DFT results

Q: What does r2SCAN+rVV10 with HSE06 band edges give for rhombohedral NaNO$_3$(0001) covered by rhombohedral AlF$_3$(10$\bar{1}$1)?
A: The valence-band offset (AlF$_3$ minus NaNO$_3$) is -3.56 eV and the conduction-band offset (AlF$_3$ minus NaNO$_3$) is 2.06 eV.

Q: What does r2SCAN+rVV10 with HSE06 band edges give for orthorhombic PtF$_4$(010) covered by monoclinic SrGa$_4$O$_7$(100)?
A: The valence-band offset (SrGa$_4$O$_7$ minus PtF$_4$) is -0.86 eV and the conduction-band offset (SrGa$_4$O$_7$ minus PtF$_4$) is 0.21 eV.

Task: estimate the r2SCAN+rVV10 with HSE06 band edges result for cubic GaP(110) covered by chalcopyrite AgInTe$_2$(110).
Answer: valence-band offset (AgInTe$_2$ minus GaP) 0.22 eV and conduction-band offset (AgInTe$_2$ minus GaP) -1.20 eV

Task: estimate the r2SCAN+rVV10 with HSE06 band edges result for F-43m GaSb(100) on F-43m AlSb(100), fit 2.
Answer: valence-band offset (GaSb minus AlSb) 0.52 eV
Experiment gives the interface of GaSb with AlSb a valence band offset of 0.4 eV (in size).

Task: estimate the r2SCAN+rVV10 with HSE06 band edges result for columbite CaNb$_2$O$_6$(110) covered by monoclinic La$_2$Si$_2$O$_7$(011).
Answer: valence-band offset (La$_2$Si$_2$O$_7$ minus CaNb$_2$O$_6$) 1.38 eV and conduction-band offset (La$_2$Si$_2$O$_7$ minus CaNb$_2$O$_6$) 3.05 eV

Task: estimate the r2SCAN+rVV10 with HSE06 band edges result for zinc-blende ZnTe(110) covered by fluorite CaF$_2$(110).
Answer: valence-band offset (CaF$_2$ minus ZnTe) -4.38 eV and conduction-band offset (CaF$_2$ minus ZnTe) 3.08 eV

Q: What does HSE give for F-43m InAs(110) on F-43m CuI(110) (remark: not checked against measurements)?
A: The valence-band offset (InAs minus CuI) is 0.16 eV and the conduction-band offset (InAs minus CuI) is -2.10 eV.

Task: estimate the r2SCAN+rVV10 with HSE06 band edges result for the I222 Ag₂BaSnSe₄ (001)/Fm-3m sodium fluoride (100) heterointerface.
Answer: valence-band offset (Ag$_2$BaSnSe$_4$ minus NaF) 3.85 eV and conduction-band offset (Ag$_2$BaSnSe$_4$ minus NaF) -4.11 eV

Task: estimate the r2SCAN+rVV10 with HSE06 band edges result for I-42d ZnSnSb2(100) on P-4m2 InGaSb2(001) [zincblende (100)], fit 3 (remark: not checked against measurements).
Answer: valence-band offset (ZnSnSb$_2$ minus InGaSb$_2$) 0.02 eV and conduction-band offset (ZnSnSb$_2$ minus InGaSb$_2$) 0.27 eV

Task: estimate the r2SCAN+rVV10 with HSE06 band edges result for cubic GaAs(110) covered by cubic GeTe(100).
Answer: valence-band offset (GeTe minus GaAs) 0.05 eV and conduction-band offset (GeTe minus GaAs) -0.98 eV

Task: estimate the r2SCAN+rVV10 with HSE06 band edges result for orthorhombic Sr$_2$Nb$_2$O$_7$(010) covered by tetragonal InGaAs$_2$(100) [zincblende (110)].
Answer: valence-band offset (InGaAs$_2$ minus Sr$_2$Nb$_2$O$_7$) 3.82 eV and conduction-band offset (InGaAs$_2$ minus Sr$_2$Nb$_2$O$_7$) 0.32 eV

Q: What does r2SCAN+rVV10 with HSE06 band edges give for R-3c AlF3(0001) on R-3m RbSmSe2(10-14) (remark: 4f levels left out)?
A: The valence-band offset (AlF$_3$ minus RbSmSe$_2$) is -6.37 eV and the conduction-band offset (AlF$_3$ minus RbSmSe$_2$) is 1.86 eV.

Q: What does HSE give for tetragonal CuAlS$_2$(110) covered by cubic AlP(110), fit 3 (remark: this method missed its lab check)?
A: The valence-band offset (AlP minus CuAlS$_2$) is 0.27 eV and the conduction-band offset (AlP minus CuAlS$_2$) is -0.60 eV.

Q: What does HSE give for cubic Ge(100) covered by chalcopyrite MgGeP$_2$(001) (remark: this method missed its lab check)?
A: The valence-band offset (MgGeP$_2$ minus Ge) is -1.08 eV and the conduction-band offset (MgGeP$_2$ minus Ge) is 0.29 eV.

Q: What does r2SCAN+rVV10 with HSE06 band edges give for tetragonal Cu$_2$CdGeSe$_4$(001) covered by tetragonal ZnGa$_2$Te$_4$(100)?
A: The valence-band offset (ZnGa$_2$Te$_4$ minus Cu$_2$CdGeSe$_4$) is -1.00 eV and the conduction-band offset (ZnGa$_2$Te$_4$ minus Cu$_2$CdGeSe$_4$) is -0.29 eV.

Q: What does r2SCAN+rVV10 with dielectric-dependent hybrid r2SCAN band edges give for tetragonal AlGaAs$_2$(112) [zincblende (110)] covered by cubic Ge(110), fit 2 (remark: not checked against measurements)?
A: The valence-band offset (Ge minus AlGaAs$_2$) is 0.98 eV and the conduction-band offset (Ge minus AlGaAs$_2$) is -0.26 eV.

Task: estimate the r2SCAN+rVV10 with HSE06 band edges result for rhombohedral La$_2$GeI$_2$(0001) covered by tetragonal PdSe(100).
Answer: valence-band offset (PdSe minus La$_2$GeI$_2$) -0.28 eV and conduction-band offset (PdSe minus La$_2$GeI$_2$) -0.01 eV

Task: estimate the r2SCAN+rVV10 with HSE06 band edges result for cubic ZrO$_2$(111) covered by trigonal CaZn$_2$P$_2$(0001).
Answer: valence-band offset (CaZn$_2$P$_2$ minus ZrO$_2$) 3.69 eV and conduction-band offset (CaZn$_2$P$_2$ minus ZrO$_2$) 0.19 eV

Task: estimate the r2SCAN+rVV10 with HSE06 band edges result for brownmillerite-type Ca$_2$Al$_2$O$_5$(110) covered by orthorhombic OsAs$_2$(010).
Answer: valence-band offset (OsAs$_2$ minus Ca$_2$Al$_2$O$_5$) 0.46 eV and conduction-band offset (OsAs$_2$ minus Ca$_2$Al$_2$O$_5$) -3.58 eV

Task: estimate the r2SCAN+rVV10 with HSE06 band edges result for SnSe(010) [Cmcm] covered by cubic BP(110).
Answer: valence-band offset (BP minus SnSe) -0.55 eV and conduction-band offset (BP minus SnSe) 0.91 eV

Q: What does HSE give for tetragonal CuInSe$_2$(110) covered by cubic AlAs(110), fit 2 (remark: this method missed its lab check)?
A: The valence-band offset (AlAs minus CuInSe$_2$) is -0.35 eV and the conduction-band offset (AlAs minus CuInSe$_2$) is 0.90 eV.

Task: estimate the r2SCAN+rVV10 with HSE06 band edges result for tetragonal LiOH(001) covered by monoclinic SrGeO$_3$(10$\bar{1}$).
Answer: valence-band offset (SrGeO$_3$ minus LiOH) -0.86 eV and conduction-band offset (SrGeO$_3$ minus LiOH) -1.78 eV

Q: What does r2SCAN+rVV10 with HSE06 band edges give for I4/mmm Ca4As2O(001) on P-31m CaSb2O6(10-12)?
A: The valence-band offset (Ca$_4$As$_2$O minus CaSb$_2$O$_6$) is 3.92 eV and the conduction-band offset (Ca$_4$As$_2$O minus CaSb$_2$O$_6$) is 0.98 eV.

Task: estimate the r2SCAN+rVV10 with HSE06 band edges result for antifluorite K$_2$Te(110) covered by cubic InP(110).
Answer: valence-band offset (InP minus K$_2$Te) 0.82 eV and conduction-band offset (InP minus K$_2$Te) -0.58 eV

Q: What does r2SCAN+rVV10 with HSE06 band edges give for Imma BaPbO3(001) on P-4m2 InGaAs2(100) [zincblende (110)]?
A: The valence-band offset (BaPbO$_3$ minus InGaAs$_2$) is -1.34 eV and the conduction-band offset (BaPbO$_3$ minus InGaAs$_2$) is -1.38 eV.

Q: What does r2SCAN+rVV10 with HSE06 band edges give for tetragonal KN$_3$(112) covered by hexagonal MoS$_2$(0001)?
A: The valence-band offset (MoS$_2$ minus KN$_3$) is 0.10 eV and the conduction-band offset (MoS$_2$ minus KN$_3$) is -3.97 eV.

Task: estimate the HSE result for cubic CdSe(100) covered by tetragonal InGaSb$_2$(001) [zincblende (100)], fit 3 (remark: not checked against measurements).
Answer: valence-band offset (InGaSb$_2$ minus CdSe) 1.35 eV and conduction-band offset (InGaSb$_2$ minus CdSe) 0.07 eV

Q: What does r2SCAN+rVV10 with HSE06 band edges give for tetragonal AlInAs$_2$(112) [zincblende (110)] covered by tetragonal InGaP$_2$(100) [zincblende (110)], fit 3 (remark: not checked against measurements)?
A: The valence-band offset (InGaP$_2$ minus AlInAs$_2$) is -0.23 eV and the conduction-band offset (InGaP$_2$ minus AlInAs$_2$) is 0.15 eV.

Q: What does r2SCAN+rVV10 with HSE06 band edges give for tetragonal CuAlS$_2$(110) covered by cubic GaP(110) (remark: not checked against measurements)?
A: The valence-band offset (GaP minus CuAlS$_2$) is 0.66 eV and the conduction-band offset (GaP minus CuAlS$_2$) is -0.27 eV.

Task: estimate the r2SCAN+rVV10 with HSE06 band edges result for tetragonal MnO$_2$(110) covered by orthorhombic Rb$_2$P$_3$(111).
Answer: valence-band offset (Rb$_2$P$_3$ minus MnO$_2$) 1.21 eV and conduction-band offset (Rb$_2$P$_3$ minus MnO$_2$) 0.79 eV

Task: estimate the r2SCAN+rVV10 with HSE06 band edges result for tetragonal ZnSnAs$_2$(100) covered by cubic ZnGa$_2$O$_4$(100).
Answer: valence-band offset (ZnGa$_2$O$_4$ minus ZnSnAs$_2$) -2.95 eV and conduction-band offset (ZnGa$_2$O$_4$ minus ZnSnAs$_2$) 0.82 eV

Q: What does HSE give for cubic BP(111)B covered by SiC(111)A [F$\bar{4}$3m], fit 4 (remark: not checked against measurements)?
A: The valence-band offset (SiC minus BP) is -1.18 eV and the conduction-band offset (SiC minus BP) is -0.91 eV.